Simulation summary

- MgCaSe2 in R-3m: r2SCAN meta-GGA ΔHf -1.9 eV per atom